{"formula": "gamma-MoNi3", "case": "in the setting with a < b", "xc": "RPBE + Boltzmann transport", "remark": "the same calculation in r2SCAN missed its lab check", "a-axis phonon-limited resistivity at 373 K [micro-ohm cm]": 67.1, "b-axis phonon-limited resistivity at 373 K [micro-ohm cm]": 14.0, "electrical resistivity due to phonon scattering at 373 K, current along c [micro-ohm cm]": 86.3, "direction-averaged phonon-limited resistivity at 373 K [micro-ohm cm]": 30.6}
{"formula": "two-layer HfS2 in parallel orientation (bottom layer AbC, top layer BcA)", "case": "sites labeled bottom to top, uppercase for anions and lowercase for cations", "xc": "HSE06 on r2SCAN+rVV10 geometries", "remark": "not checked against measurements", "Γ-point valence band edge referenced to the upper vacuum level [eV]": -6.990, "projected weight of the highest-energy valence band state on layer 1 from the bottom [%]": 50, "projected weight of the highest-energy valence band state on layer 2 from the bottom [%]": 50, "CBM at M vs. vacuum (top surface) [eV]": -5.042, "layer 1 character of the conduction-band minimum (bottom layer = 1) [%]": 50, "layer 2 character of the conduction-band minimum (bottom layer = 1) [%]": 50}
{"formula": "amorphous indium zinc oxide with an atomic In:Zn ratio of 5:1", "case": "12 non-hydroxyl O atoms (those within 4 Å of the defect) at interstitial H (charge +1; as a hydroxyl; nearest metals In at 2.6 Å, In at 2.7 Å, In at 2.9 Å, In at 3.0 Å and In at 3.2 Å)", "xc": "r²SCAN", "remark": "not checked against measurements; a learned potential made the glass; without the cell's charged background, about 0.2 eV higher per unit of positive charge", "average O 1s XPS binding-energy shift (initial-state approximation, referenced to the same atoms without the defect) [eV]": 0.14}
{"formula": "free-standing HfO2 slab (parent phase: polar orthorhombic Pca21, orientation: (101), cation layers: 8)", "case": "Ps along c, 2 × (F⁻ adsorbed on the + face, F replacing O on the − face) per cell of area 36 Å²", "xc": "r2SCAN+rVV10", "remark": "not checked against measurements; includes the effect of the field from its faces' net charge; it may have no barrier to the lower form; only metastable", "surface excess stress per side of the slab, parallel to the 5.01 Å cell axis (negative if compressive) [N/m]": 0.08, "half the slab's total excess 2D stress perpendicular to the 5.01 Å lattice vector (tensile positive) [N/m]": 3.34, "magnitude of the excess stress σxy per face (x along the 5.01 Å cell edge) [N/m]": 2.00}
{"formula": "isolated system of one neutral oxygen atom and one neutral niobium atom", "case": "b = 0 trajectory on the lowest electronic state found, as a function of relative translational energy", "xc": "scalar-relativistic CCSD(T)", "remark": "not checked against measurements", "r_min(E = 1000 eV) [angstrom]": 0.4349}
{"formula": "LiLaGe2 (lithium lanthanum germanide)", "sg": "Pnma, #62", "case": "r2SCAN-optimized geometry with lattice parameters b < a < c", "xc": "GGA-PBEsol", "ballistic conductance per unit area across the (111) plane [×10¹⁵ S/m²]": 0.236}
{"formula": "non-polar orthorhombic (Pbcn) HfO2 with Sc on 6.25% of the cation sites and compensating vacancies on 1.56% of the O sites", "case": "clamped to the polar phase's (001) plane at -3% biaxial strain, in its own lowest orientation, one quasi-random Hf30Sc2O63 cell", "xc": "r2SCAN+rVV10", "effective coordination number of scandium": 5.4, "average bond distance of Sc to its bonded neighbors [angstrom]": 2.065, "effective coordination number of hafnium": 5.7, "average bond distance of Hf to its bonded neighbors [angstrom]": 2.064, "effective coordination number of oxygen": 2.9, "average bond distance of O to its bonded neighbors [angstrom]": 2.065}
{"formula": "clean W(100) surface", "case": "one impact of a neutral 15 eV He atom, incident along the normal, on a line that passes 0.93 Å from W at the top and 1.44 Å from W 1.5 Å below the top, slab at 0 K, at the moment of the greatest force on the projectile", "xc": "r2SCAN+rVV10 on r2SCAN geometries", "remark": "not checked against measurements; one trajectory, not a mean", "potential energy relative to the slab at rest and the projectile at infinity [eV]": 10.63}
{"formula": "H_i in a-In-Zn-O (In:Zn = 2:1)", "case": "Q = +1, μ3-hydroxo, r(Zn–O) = 1.99, 2.32 Å, r(In–O) = 2.15 Å, shortest r(H···O′) = 1.71 Å", "xc": "r²SCAN", "remark": "a learned potential made the glass; this method's wavenumbers just missed their lab check", "harmonic O–H stretch wavenumber [cm⁻¹]": 3289, "R_O-H [angstrom]": 0.987, "q_Bader(H) [e]": 0.61}
{"formula": "Ru(0001)-(2×2) with 0.25 ML of O in hcp sites", "case": "O atom (bonded to C, and to Ru of the surface) of intact adsorbed CO2, surface coverage 0.99 nm⁻²", "xc": "PBEsol ΔSCF on r2SCAN+rVV10 geometries", "remark": "not checked against measurements", "chemical shift of the oxygen 1s binding energy relative to oxygen bonded to carbon in CO2 vapour, corrected by adding the work function of the adsorbate-free surface [eV]": -1.96}
{"formula": "clean Cu(111) surface", "case": "Cl atom (in Al2Cl5; bonded to 2 Al) of reacted Al2Cl6 (split into Al2Cl5 (on Cu) and Cl (on Cu)), surface coverage 1.14 nm⁻²", "xc": "r2SCAN on r2SCAN+rVV10 geometries", "remark": "other products may be lower", "Bader atomic charge q(Cl) in the electronic ground state [e]": -0.84, "Bader charge on core-ionised Cl, counting the hole's positive charge [e]": -0.12, "ΔN_Bader of the adsorbate (core-hole state minus ground state, overestimates charge transfer)": 0.87}
{"formula": "amorphous Al2O3 surface with an OH density of 7.2 nm⁻²", "case": "reaction O-H* + Mo(PhEt)2 → O-Mo(PhEt)(PhEt·H)* (Mo(PhEt)2 = bis(ethylbenzene)molybdenum) at a full inhibitor layer of aniline (bound by aniline + OH* → C6H6N* + H2O; 4.5 per nm²), surface cell area 1.11 nm²", "xc": "optB88-vdW//r2SCAN+rVV10", "remark": "not checked against measurements; a structure isn't fully relaxed; a surface atom is drawn up, over an unknown barrier; crowded by its periodic images; from a constrained structure, not a true saddle; one patch of a glass that a learned potential made; the slab has a lower form", "Ea from the adsorbed state [eV]": 9.52}
{"formula": "splitting of chemisorbed SiF2I2 into adsorbed SiFI2 and a fluorine adatom on Si-terminated WSi2(112) with the tetragonal structure", "xc": "RPBE//rev-vdW-DF2", "remark": "a lower path, on which other bonds change too, may exist; the reactant is unbound in this method, so this means little", "forward activation barrier from the adsorbed reactant [eV]": 1.11}
{"formula": "CH3NCH2 on Mo(321)", "xc": "RPBE//rev-vdW-DF2", "remark": "the same calculation in rev-vdW-DF2 missed its lab check", "Ead (negative = bound) [eV]": -1.71, "formation energy relative to CH4(g), NH3(g) and H2(g) [eV]": 1.61}
{"formula": "alpha-cristobalite SiO2(101) with 4.9 surface Si-H sites/nm²", "case": "reaction Si-H* + SiMe3(NMe2) → Si-SiMe3* + HNMe2 (SiMe3(NMe2) = (dimethylamino)trimethylsilane), supercell area 1.63 nm², p_gas = 10 Pa", "xc": "transition-state theory on r2SCAN+rVV10", "remark": "this method missed its lab check on sticking probabilities; with estimated vibrations", "log10 of the site-normalised net rate (s⁻¹) at 150 °C, parallel reactions not considered": -22.6, "log10 of the site-normalised net rate (s⁻¹) at 250 °C, parallel reactions not considered": -18.8, "log10 of the site-normalised net rate (s⁻¹) at 350 °C, parallel reactions not considered": -16.3, "log10 of the site-normalised net rate (s⁻¹) at 450 °C, parallel reactions not considered": -14.4}
{"formula": "otherwise H-covered Si(001)-2×1", "case": "band of the antisymmetric deformation of GeH3 bonded to Ge (2 modes per cell) at the reacting site after the step GeH4(g) → GeH3* + H* (at the two atoms of one dimer (bare Si and bare Ge)), 2.4 nm² cell", "xc": "r2SCAN+rVV10", "remark": "not checked against measurements; this method's intensities are noisy on Si and Ge, and weak ones by twofold or more; the product may have lower forms", "out-of-plane IR intensity per cell [km/mol]": 3.0}
{"formula": "(Sc, F) co-substituted perovskite SrTiO3 (1 Sc on Ti sites and 1 F on O sites per 8 formula units)", "case": "most stable arrangement identified, unstressed, Cm (No. 8), pseudo-cubic frame a ≤ b ≤ c, mechanically clamped monodomain at 0 K", "xc": "DFT-LDA", "remark": "the same calculation in r2SCAN+rVV10 missed its lab check; a very soft mode makes the permittivity uncertain along one axis; the cell is polar, so this may be a frozen ferroelectric's response; omits the quantum motion that keeps real SrTiO3 non-polar", "lowest principal value of the static dielectric constant κ": 161, "intermediate principal static dielectric constant": 215, "largest principal static dielectric constant": 495}
{"formula": "isolated system of one neutral lithium atom and one neutral bromine atom", "case": "lowest-energy state found, with respect to the isolated atoms", "xc": "scalar-relativistic MP2", "remark": "not checked against measurements; less sure, as one determinant describes the pair poorly", "pair interaction energy at an interatomic distance of 0.125 Å [eV]": 5119.5, "pair interaction energy at an interatomic distance of 0.15 Å [eV]": 3708.9}
{"formula": "O-enriched Mo(110)/a-Al2O3/Mo(110) stack (+6.2 O/nm²)", "case": "interface-1", "xc": "r²SCAN", "remark": "one small model of the interface; the same calculation in HSE06 failed its lab check on electron barriers", "valence band offset between the electrode Fermi level and the oxide VBM [eV]": 2.92}
{"formula": "an adlayer of CHC on Si-terminated Mo5Si3(110)", "case": "1.01 nm² cell", "xc": "rev-vdW-DF2", "remark": "the surface itself rearranges; lies above a mixture of thinner and denser layers in rev-vdW-DF2", "work function for an areal density of 6.0 adsorbates per nm² [eV]": 4.05, "layer-averaged Bader charge of the adsorbates at a surface density of 6.0 nm⁻² [e]": -1.38}
{"formula": "alpha-AlF3 (01-12) slab with one surplus AlF3 formula unit on the surface", "case": "reaction Al* + F* + Hhfac(g) → Al(hfac)* + HF(g) at the added Al atom (originally bonded to 5 F), 1.92 nm² supercell", "xc": "RPBE//r2SCAN+rVV10", "remark": "not checked against measurements; a state may be metastable", "reaction energy of ligand uptake [eV]": 0.69}
{"formula": "an isolated pair of neutral Ne and Bi atoms", "case": "lowest electronic state found, head-on collision, by centre-of-mass energy", "xc": "scalar-relativistic ωB97M-V", "remark": "not checked against measurements; lacks spin-orbit coupling, which matters here", "r_min(E = 1 eV) [angstrom]": 2.339, "r_min(E = 3 eV) [angstrom]": 1.953, "r_min(E = 10 eV) [angstrom]": 1.573, "r_min(E = 30 eV) [angstrom]": 1.299, "r_min(E = 100 eV) [angstrom]": 1.025}
{"formula": "CHNH(a) → HCN(a) + H(a) on CoSi(100)-Co/Si", "xc": "harmonic transition-state theory on r2SCAN+rVV10//rev-vdW-DF2", "remark": "the same calculation in rev-vdW-DF2 missed its lab check on barriers; the slab's lower magnetic state isn't used", "decadic logarithm of the forward rate coefficient in s⁻¹ at 200 °C": -2.9, "decadic logarithm of the forward rate coefficient in s⁻¹ at 300 °C": -0.2, "decadic logarithm of the forward rate coefficient in s⁻¹ at 400 °C": 1.8, "log10 of the reverse reaction rate per site in s⁻¹ at unit coverages and 300 °C": 2.6}
{"formula": "Hf(MeCp)(NH2) adsorbed on Hf/N-terminated HfN(100)", "xc": "rev-vdW-DF2", "remark": "this method missed its lab check; the program warned about an electronic state", "formation energy referenced to solid Hf and gas-phase CH4, NH3 and H2 [eV]": 3.32}
{"formula": "monolayer WSe2 capped with amorphous HfO2", "case": "O atom (bonded to 2 Hf at 1.98 to 2.00 Å with an angle of 103°; 0.0 Å from the defect's centre; 1.6 Å into the amorphous HfO2 from the interface) at an O dangling bond (backed by two Hf) (charge -1; 1.6 Å into the amorphous HfO2 from the interface) in a stack", "xc": "PBEsol ΔSCF on HSE06+D3(BJ) geometries", "remark": "atoms' shifts narrowly missed their lab check; one small model of the interface", "O 1s chemical shift from the average binding energy in the bulk-like region of the amorphous HfO2 in the absence of the defect [eV]": -1.24, "ΔE_init(O 1s) relative to the mean binding energy inside defect-free a-HfO2 [eV]": -1.12, "core-hole screening part of the oxygen 1s XPS peak shift from the mean position inside the defect-free amorphous HfO2 layer [eV]": -0.12}
{"formula": "bare wurtzite ZnO(10-10)", "case": "N atom (in C3H8N; bonded to 2 C, and to 2 Zn of the surface) of the adsorbed product of the step Hf(NEtMe)4 → Hf(NEtMe)3* + NEtMe*, coverage 0.75 per nm²", "xc": "HSE06 ΔSCF on r2SCAN+rVV10 geometries", "remark": "not checked against measurements; the product may have lower forms", "N 1s core-electron binding energy (CEBE) relative to that of N with 2 C and one Hf as bonded neighbors in the free TEMAH molecule [eV]": 0.03}
{"formula": "gas-phase reaction Si(CH3)3(OCH3) + Si(OH)(CH3)(OSiH3)2 → Si(CH3)(OSiH3)2(OSi(CH3)3) + CH3OH", "case": "second reactant: a molecular model of a silanol beside a methyl; surface modeled: a low-k organosilicate", "xc": "ωB97X-D3(BJ)", "Si–O interatomic distance for the bond that reacts in the first reactant [angstrom]": 1.66, "Mayer bond index for the Si-O bond that reacts in the first reactant": 1.12, "atomic charge of Si in the first reactant from Hirshfeld population analysis [e]": 0.43, "second reactant's reacting H–O bond length [angstrom]": 0.96, "Mayer bond index for the H-O bond that reacts in the second reactant": 0.93}
{"formula": "La2Si2O7 in non-crystalline form", "case": "reaction La-O + H2O → La-OH + H-O of one molecule with one La-O bond, at one representative 2.51 Å La–O bond, attacked La coordinated by 7 O, leaving O by 1 Si and 2 La at 97° and 136° to that bond", "xc": "PBE0-D3(BJ) on r2SCAN+rVV10 geometries", "remark": "a learned potential made the glass", "computed band gap Eg at Γ of the pristine host (no molecule present) [eV]": 6.96, "computed Γ–Γ gap of the periodic cell at the reactant-complex geometry [eV]": 7.02, "computed Γ-point band gap of the cell at the transition state [eV]": 6.96, "computed Γ-point band gap of the product supercell [eV]": 7.03}
{"formula": "4H-SiC(11-20) with all other sites capped by H", "case": "reaction C3H8(g) → CH(CH3)2* + H* (dissociative adsorption; CH(CH3)2 goes to the Si atom and H to the C atom) at two bonded surface atoms (bare Si and bare C), 1.07 nm² supercell", "xc": "transition-state theory on rev-vdW-DF2//r2SCAN+rVV10", "remark": "r2SCAN+rVV10 missed its lab check on barriers; a lower path may exist", "log10(k/s⁻¹) from the adsorbed state at 1100 °C": 8.5}
{"formula": "WOCl4 + Si2H6 → WH(O)Cl3 + SiH3SiH2Cl (gas-phase ligand exchange)", "xc": "PW6B95-D3(BJ)//ωB97X-D3(BJ)", "remark": "not checked against measurements", "ΔHr(T = 298 K) [kJ/mol]": -5.1}
{"formula": "heavily indium-doped silicon (Fd-3m, 3.12% of sites substituted, 1.5×10²¹ cm⁻³)", "case": "periodic charge-neutral doping, pristine r2SCAN lattice constants, SOC not included", "xc": "TASK on r2SCAN geometries", "remark": "not checked against measurements", "depth of the Fermi level below the VBM [eV]": 0.384, "conduction band minimum relative to the Fermi level [eV]": 1.193}
{"formula": "amorphous InGaZnO4", "case": "O atom (bonded to 1 In and 2 Ga; 2.77 Å from the defect) at an O vacancy holding two H (charge 0; as two H on metals; the missing O was bonded to 1 In, 1 Ga and 1 Zn; nearest metals Ga at 1.8 Å, Zn at 2.2 Å, In at 2.3 Å, Zn at 2.8 Å and Ga at 3.6 Å)", "xc": "HSE06 on r2SCAN geometries", "remark": "such values missed their lab check; a learned potential made the glass; includes a lasting rearrangement of the glass", "electric quadrupole coupling constant C_Q of the O-17 nucleus [MHz]": 5.01}